r2SCAN gives GaSb (space group F-43m, No. 216) (stretched along [100], otherwise unconstrained) a length of the most stretched Ga–Sb bond at 27.5% tensile strain of 2.838 Å, a length of the most stretched Ga–Sb bond at 30% tensile strain of 2.855 Å and a length of the most stretched Ga–Sb bond at 32.5% tensile strain of 2.864 Å.